Computed values

Formula, Symmetry, Case, Method, Remark, Result
alpha-alumina, "R-3c, No. 167", "Zn dopant on an Al site next to a C dopant on an Al site (Zn_Al–C_Al), charge -1, spin 1/2, about C1 symmetry", r²SCAN on HSE06 geometries, -, net spin on all the Al atoms 0.05 electrons; net spin on all the C atoms 0.68 electrons; net spin on all the O atoms 0.27 electrons; net spin on all the Zn atoms 0.00 electrons
wurtzite aluminum nitride, "P63mc, No. 186", "Al vacancy next to a S dopant on a N site (V_Al–S_N), charge +1, spin 3/2, about Cs symmetry", DD-PBE0 on HSE06 geometries, the ground state is unsure, net spin on all the Al atoms 0.06 electrons; net spin on all the N atoms 2.78 electrons; net spin on all the S atoms 0.15 electrons
zircon-type ZrSiO4, -, "N dopant on an O site next to an Al dopant on a Si site (N_O–Al_Si), charge +3, spin 1/2, about C1 symmetry", DD-PBE0 on HSE06 geometries, -, net spin on all the Al atoms 0.00 electrons; net spin on all the N atoms 0.71 electrons; net spin on all the O atoms 0.27 electrons; net spin on all the Si atoms 0.00 electrons; net spin on all the Zr atoms 0.03 electrons